Simulation summary

LaCo2(11-20) (No. 191), d_slab = 5.8 Å / PBEsol / electronic DOS in a window of about ±0.2 eV centered on the Fermi energy 1.454 states/eV per atom / near-EF spin polarization -52.90 % / maximum spin magnetic moment on a single atom 1.296 Bohr magnetons